{"compound": "ordered InSe0.625S0.375", "space_group": "Cm", "method": "r2SCAN+D3(BJ)", "harmonic mean of the directional hole effective masses [mₑ]": 0.283}
{"compound": "Li2PdO2", "space_group": "Immm", "system": "+1% (100) biaxial strain", "method": "RPBE", "computed energy band gap [eV]": 1.0}